Computed values

r²SCAN predicts that a Zn atom (bonded to 3 O; to 4 O without the defect; 2.79 Å from the defect) at an O vacancy holding one H (charge -1; as H on metal; the missing O was bonded to 1 In and 2 Zn; nearest metals Zn at 1.9 Å, In at 2.4 Å, Zn at 2.8 Å, Ga at 3.2 Å and Ga at 3.4 Å) in a-InGaZnO4 at a low density of 5.24 g/cm³ (remark: not checked against measurements; a learned potential made the glass; metals trap two of the electrons, and in HSE06 such forms are almost never as stable as charge +1; without the cell's charged background, about 0.2 eV higher per unit of positive charge; with the core hole its sign may differ) has an initial-state contribution to the Zn 1s binding energy shift from the average over Zn atoms in the defect-free film of 1.10 eV and an initial-state contribution to the Zn 1s binding energy shift, referenced to the same atom with no defect present of 1.30 eV.